Computed values

* BiSbGa2O6 (space group Cm): DFT-HSE06 (remark: doubtful: the cell and its end members may not have kept one structure) formation energy referenced to the Cm phases of BiGaO₃ and SbGaO₃ 6.124 meV/atom